Y2SbTe (space group C2/m) by PBEsol => DOS within ~0.4 eV of EF 0.394 states/eV per atom
IrAsO4 (space group No. 109) by rMS-RPBEl => DOS within ~0.4 eV of EF 0.343 states/eV per atom, spin polarization around the Fermi energy -14.44 %, largest atomic spin magnetic moment 0.157 μ_B
Y2ZrTaAs2 (space group No. 71) by r2SCAN => DOS within ~0.4 eV of EF 0.728 states/eV per atom, highest phonon frequency at q = 0 for the cell used in the calculation 238.6 cm-1, ΔH_mix relative to YZrAs (I4/mmm) and YTaAs (I4/mmm) 18.19 meV atom⁻¹
FeRu2Al (space group No. 166) by AM05 => DOS within ~0.4 eV of EF 0.777 states/eV per atom, largest atomic spin magnetic moment 2.737 μ_B
Ti2NbZn (space group No. 65) by HSE06 => DOS within ~0.4 eV of EF 0.984 states/eV per atom, highest phonon frequency at q = 0 for the cell used in the calculation 256.8 cm-1
ReMo2S4SeTe (space group No. 8) by rVV10 => DOS within ~0.4 eV of EF 0.599 states/eV per atom, ΔH_mix relative to Mo3S4SeTe (Cm) and Re3S4SeTe (Cm) 21.67 meV atom⁻¹
MoSi5C6 (space group No. 156) by HSE06 => DOS within ~0.4 eV of EF 0.117 states/eV per atom
ordered HfTe0.5Se2.5 (space group No. 6) by rVV10 => DOS within ~0.4 eV of EF 0.178 states/eV per atom, Hill-averaged shear modulus GH 16.53 GPa, E_VRH 42.43 GPa, highest phonon frequency at q = 0 for the cell used in the calculation 235.0 cm-1, ΔH_mix relative to HfSe3 (P21/m) and HfTe3 (P21/m) -6.498 meV atom⁻¹, Hill-averaged Poisson ratio 0.283
Hf3SnSe5Te3 (space group No. 156) by HSE06 => DOS within ~0.4 eV of EF 0.140 states/eV per atom
Ti2PS2 (space group C2/m) by LDA => DOS within ~0.4 eV of EF 0.462 states/eV per atom
Re2NiSn3 (space group No. 65) by revTPSS => DOS within ~0.4 eV of EF 0.535 states/eV per atom
WZr3Se4Te4 (space group P3m1), on the lattice of WMo3Se4Te4 by r2SCAN => DOS within ~0.4 eV of EF 0.621 states/eV per atom